First-principles data

| compound | space group | system | functional | remark | result |
|---|---|---|---|---|---|
| CaSn2O4 | Imma | - | PBEsol | - | computed widest gap near the Fermi level 1.322 eV; computed gap between filled and empty levels 1.322 eV |
| (010) Pb₄SnSe₂Te₃ surface | C2/m, No. 12 | 4.4 Å thick | HSE06 | - | ionization energy 5.10 eV |
| V7Ni | Im-3m | neutral Ni vacancy, 32-atom cell | vdW-DF3-opt2 | - | density of states within about 0.4 eV of the Fermi level 1.326 states/eV per atom |
| Hf₃VO₈ | C2/m, No. 12 | neutral O vacancy (site 1 of 3), calculated in a cell of 36 atoms | r2SCAN | - | net spin moment of the cell 5 μB; largest spin moment on one atom 1.447 μB |
| NbSn₃S₈ | C2/m, No. 12 | 2D sheet, thickness of 2 layers | r2SCAN+D3(BJ) | doubtful: the cells may differ in a second way, such as a distortion that only some of them made, so their differences needn't come from the stated change | cleavage energy 0.31 J/m2 |
| rock-salt SrPo | - | - | r2SCAN | - | bulk modulus 31 GPa |
| MgFeBi₂O₆ | R3, No. 146 | Sn-for-Bi substitution (site 2 of 2), 1-in-8 replacement | HSE06 | - | density of states within about 0.4 eV of the Fermi level 0.003 states/eV per atom; net spin moment of the cell 17 μB; largest spin moment on one atom 4.137 μB |
| TiTa₂Ru₄Al | R-3m, No. 166 | - | PBEsol | - | density of states within about 0.2 eV of the Fermi level 0.436 states/eV per atom; shear modulus (Hill average) 122.1 GPa; Young's modulus (Hill average) 316.2 GPa; elastic constant C11 419.8 GPa; elastic constant C12 173.8 GPa; elastic constant C13 178.6 GPa |
| NaMnO4 | P21/c | neutral Na vacancy, 24-atom cell | MS-B86bl | - | net spin moment of the cell 1.001 μB; largest spin moment on one atom 0.329 μB |
| In₉GaSn₂ | Pmmm, No. 47 | - | PBEsol | - | energy of formation 0.00 eV/atom |
| Ga₆P₅As | P31m, No. 157 | C-for-P substitution (site 1 of 2), 1-in-15 replacement | LDA | doubtful: it includes the strain energy of another functional's geometry | substitution energy 2.74 eV |
| Mg3S2Se | Immm | (100) surface, 7.4 Å film | PBEsol | - | electron affinity 3.58 eV |